Computed values

Formula	Space group	Case	Functional	Remark	Surface energy [J/m²]
(010) In2GaP3 surface	Imm2	6.1-Å-thick slab	PET-OMat-S (machine-learned potential)	-	0.7
(110) L10 PdAu surface	P4/mmm	10.0-Å-thick slab	r²SCAN	doubtful: it includes the strain energy of another functional's geometry	1.4